Task: estimate the r²SCAN result for the neutral Co vacancy (site 1 of 3) in Co3La2NiSi4 (P-4m2) (supercell size: 30 atoms) (remark: doubtful).
Answer: electronic DOS in a window of about ±0.4 eV centered on the Fermi energy 0.596 states/eV per atom, spin polarisation in the vicinity of the Fermi level 11.98 %, total magnetization of the cell 6.165 Bohr magnetons and largest atomic spin magnetic moment 1.195 Bohr magnetons

Task: estimate the MS-PBEl result for Hf2Ti2N3 (P-1).
Answer: electronic DOS in a window of about ±0.4 eV centered on the Fermi energy 0.416 states/eV per atom

Q: What does PBEsol give for a neutral interstitial H atom in IrO6RuSr (P312) (supercell size: 27 atoms) (remark: doubtful: the moment doesn't fit the electron count, so bands are partly filled on this k-mesh)?
A: The electronic DOS in a window of about ±0.4 eV centered on the Fermi energy is 0.584 states/eV per atom, the spin polarisation in the vicinity of the Fermi level is 7.77 %, the total magnetization of the cell is 3.042 Bohr magnetons and the largest atomic spin magnetic moment is 0.696 Bohr magnetons.

Task: estimate the SG4 result for Ru2InSn (P4/mmm).
Answer: electronic DOS in a window of about ±0.4 eV centered on the Fermi energy 0.615 states/eV per atom

Task: estimate the PBEsol result for a neutral Pd vacancy (site 4 of 5) in WMnPd14 (P4/mmm) (32-atom cell).
Answer: electronic DOS in a window of about ±0.4 eV centered on the Fermi energy 1.041 states/eV per atom, spin polarisation in the vicinity of the Fermi level 3.54 %, total magnetization of the cell 8.301 Bohr magnetons and largest atomic spin magnetic moment 3.824 Bohr magnetons

Q: What does r2SCAN+SOC give for a neutral interstitial He atom in Ba2Ga3Pt4Sn (P-4m2) (supercell size: 30 atoms)?
A: The electronic DOS in a window of about ±0.4 eV centered on the Fermi energy is 0.451 states/eV per atom.

Task: estimate the PBEsol result for MgRh4Sc (F-43m).
Answer: electronic DOS in a window of about ±0.4 eV centered on the Fermi energy 0.872 states/eV per atom

Q: What does r²SCAN give for Co2Cu6NiPt7 (P1)?
A: The electronic DOS in a window of about ±0.4 eV centered on the Fermi energy is 0.661 states/eV per atom, the spin polarisation in the vicinity of the Fermi level is -34.81 %, the largest atomic spin magnetic moment is 2.136 Bohr magnetons and the CoNi4Cu3–CoPt4Cu3 mixing energy (Cm endmembers as reference) is -14.58 meV/atom.